DFT results

Mg<sub>2</sub>MoWN<sub>4</sub> [C2/m, monoclinic] was studied in DFT (PBEsol), where its directional harmonic mean hole mass ⟨1/m<sub>h</sub>*⟩⁻¹ equals 0.396 m₀ and its mixing energy relative to MgMoN<sub>2</sub> and MgWN<sub>2</sub> in the P63/mmc structure equals -3.223 meV atom⁻¹.

Within hybrid DFT (HSE06), a neutral sulfur vacancy (next to 1 Ca and 5 Pb) in CaPb<sub>4</sub>S<sub>5</sub> [I4/m, tetragonal] (30-atom cell, from the pure elements) (remark: doubtful: it includes the strain energy of another functional's geometry) is found to have an energy of formation of 2.60 eV.

A 2D form of In<sub>8</sub>TeS<sub>2</sub>Se<sub>5</sub> was studied in DFT (r2SCAN), where its cell length a equals 4.040 Å, its unit-cell parameter b equals 13.94 Å and its z<sub>max</sub> − z<sub>min</sub> of the atomic positions equals 5.644 Å.

Ti substituting for Si (site 1 of 2) in 4H-SiC [P63mc] (2.78% Ti) was studied in hybrid DFT (HSE06), where its cell length a equals 3.082 Å, its lattice constant c equals 10.07 Å, its mean dopant–neighbour distance over the 4 closest atoms equals 1.996 Å and its relative variation of the volume per atom equals 0.707 %.

Within DFT (PBEsol), Ca<sub>2</sub>SrFeO<sub>6</sub> [I4/m, tetragonal] (remark: doubtful: the run may have ended in a false, metastable or unconverged electronic or spin state) is found to have a net magnetic moment μ of 0.26 μB/atom.

The (10-10) surface of YbCd2 [P63/mmc] (10.2 Å film) was studied in MACE-MPA-0 (machine-learned potential), where its γ<sub>surf</sub> equals 0.57 J m⁻².

A neutral tin vacancy (site 1 of 3) in La<sub>2</sub>Ni<sub>3</sub>IrSn<sub>4</sub> [P-4m2, tetragonal] (30-atom cell) was studied in rev-vdW-DF2, where its density of electronic states g(E) within roughly 0.4 eV on either side of the Fermi level equals 0.747 states/eV per atom.

Nickel incorporated on the copper sublattice (site 1 of 2) in LaCu<sub>6</sub>In<sub>6</sub> [C2/m, monoclinic] (1 in 12) was studied in DFT (r2SCAN), where its density of electronic states g(E) within roughly 0.4 eV on either side of the Fermi level equals 0.281 states/eV per atom.

Ca<sub>2</sub>Pb<sub>3</sub>As<sub>3</sub>O<sub>12</sub>Br [P6<sub>3</sub>/m, hexagonal] was studied in DFT (PBEsol), where its volumetric mass density equals 6.124 g/cc, its average nearest-neighbor distance ⟨d<sub>NN</sub>⟩ equals 1.936 Å, its cell length a equals 10.28 Å, its lattice constant c equals 7.095 Å and its average distance d<sub>avg</sub> from Br to the 14 nearest atoms equals 3.327 Å.

Within DFT (PBEsol), FeCo<sub>4</sub>NiPd<sub>2</sub> [Cm, monoclinic] is found to have a net magnetic moment μ of 1.35 μB/atom.

Within hybrid DFT (HSE06), the (110) surface of WMn2Ga [Fm-3m] (6.2 Å film) (remark: doubtful: the cells may be in different spin or electronic states, so their differences needn't come from the stated change) is found to have a net magnetic moment μ of 1.52 μB/atom.

Within hybrid DFT (HSE06), the (11-20) surface of KClF2 [R-3m] (10.8 Å film) is found to have a calculated VBM–CBM gap of 5.19 eV.

Within LDA+SOC, YMn₂Ge₂ [I4/mmm] is found to have a density of electronic states g(E) within roughly 0.4 eV on either side of the Fermi level of 0.788 states/eV per atom, a highest spin moment of any atom of 2.239 Bohr magnetons and a largest magnitude of the atomic orbital moment μ<sub>L</sub> of 0.025 Bohr magnetons. Experimentally, it has an ordered moment of 2.95 μB (for Mn).

Ta<sub>10</sub>MoWCo<sub>8</sub> [I4/mmm, tetragonal] was studied in DFT (r2SCAN), where its density of electronic states g(E) within roughly 0.4 eV on either side of the Fermi level equals 1.085 states/eV per atom and its mixing energy relative to Ta<sub>5</sub>MoCo<sub>4</sub> and Ta<sub>5</sub>WCo<sub>4</sub> in the P4/mmm structure equals 0.064 meV atom⁻¹.

N substituting for O (site 2 of 4) in SrAl2O4 [P63] (1 in 24) was studied in vdW-DF-cx, where its total spin magnetic moment of the cell equals 1 Bohr magnetons and its highest spin moment of any atom equals 0.839 Bohr magnetons.

Tin incorporated on the indium sublattice in Li<sub>2</sub>InGaS<sub>4</sub> [I-4, tetragonal] (1 in 4) was studied in DFT (PBEsol) (remark: doubtful), where its energy of substitution equals 1.31 eV.

Within TASK, antimony incorporated on the silicon sublattice in SnGe<sub>3</sub>Si<sub>2</sub>N<sub>8</sub> [R-3m, rhombohedral] (1 in 4) is found to have a calculated max. energy gap near E<sub>F</sub> of 1.332 eV and a calculated occupied-unoccupied gap of 0.000 eV.

Within DFT (PBEsol), the (110) face of TiNbPdZn [P4mm, tetragonal] (4.0 Å film) is found to have a vacuum work function of 4.09 eV.

Within MACE-MPA-0 (machine-learned potential), a neutral hydrogen interstitial in Li<sub>5</sub>IrO<sub>4</sub> [C2/m, monoclinic] (30-atom cell, from the pure elements) is found to have an energy of formation of -0.26 eV.

Within hybrid DFT (HSE06), BaI<sub>4</sub> [P-1, triclinic] is found to have a calculated VBM–CBM gap of 2.32 eV.

Within vdW-DF-C09, Ga<sub>3</sub>Al<sub>3</sub>P<sub>5</sub>Sb [Cm, monoclinic] is found to have a calculated max. energy gap near E<sub>F</sub> of 0.755 eV and a calculated occupied-unoccupied gap of 0.755 eV.

Within DFT (r2SCAN), YSc<sub>2</sub>N<sub>3</sub> [Pmmn, orthorhombic] is found to have a mean atomic volume of 12.5 Å³ per atom.

Tin incorporated on the aluminum sublattice in Ta<sub>3</sub>Al<sub>2</sub>C [P4<sub>1</sub>32, cubic] (1 in 8) was studied in WC, where its calculated occupied-unoccupied gap equals 0.000 eV.

Within PET-OMat-S (machine-learned potential), FePtNi<sub>2</sub> [I4/mmm, tetragonal] is found to have a bulk modulus K of 179 GPa.

Within hybrid DFT (HSE06), a (110)-cut slab of NbRh<sub>2</sub>Al (about 8 Å thick, with Cd for the outermost Al) is found to have a vacuum work function of 4.47 eV.

Within DFT (r2SCAN), In<sub>3</sub>S<sub>4</sub> [Cmmm, orthorhombic] is found to have a density of electronic states g(E) within roughly 0.4 eV on either side of the Fermi level of 0.135 states/eV per atom.

Cadmium incorporated on the tin sublattice in Pd<sub>9</sub>Sn<sub>2</sub>Bi [P4/mmm, tetragonal] (12.5% Cd) was studied in DFT (r2SCAN), where its density of electronic states g(E) within roughly 0.4 eV on either side of the Fermi level equals 0.284 states/eV per atom.

The (110) face of Mg<sub>2</sub>Cr<sub>2</sub>O<sub>7</sub> [C2/m, monoclinic] (4.9 Å film) was studied in r²SCAN+rVV10, where its γ<sub>surf</sub> equals 0.94 J m⁻².

The (001) face of Ti<sub>2</sub>VPd<sub>8</sub> [C2/m, monoclinic] (11.9 Å film) was studied in DFT (PBEsol), where its vacuum work function equals 4.12 eV.

Au substituting for Pd in Zr2PtPdAl2 [P-6m2] (1 in 6) was studied in DFT (r2SCAN), where its cell length a equals 4.519 Å, its lattice constant c equals 5.881 Å, its mean dopant–neighbour distance over the 11 closest atoms equals 2.905 Å and its relative variation of the volume per atom equals 0.641 %.

Co<sub>3</sub>NiCu<sub>6</sub> [C2, monoclinic] was studied in DFT (PBEsol), where its density of electronic states g(E) within roughly 0.4 eV on either side of the Fermi level equals 0.755 states/eV per atom, its degree of spin polarisation around E<sub>F</sub> equals -51.27 %, its maximum phonon frequency at Γ (simulation cell) equals 287.9 cm⁻¹, its highest spin moment of any atom equals 1.555 Bohr magnetons and its mixing energy relative to Co<sub>2</sub>Cu<sub>3</sub> and Ni<sub>2</sub>Cu<sub>3</sub> in the Immm structure equals 1.945 meV atom⁻¹.

CsRb<sub>2</sub>K<sub>2</sub>LiBi<sub>2</sub> [R-3m, rhombohedral] was studied in DFT (r2SCAN), where its effective mass of electrons equals 0.14 m₀.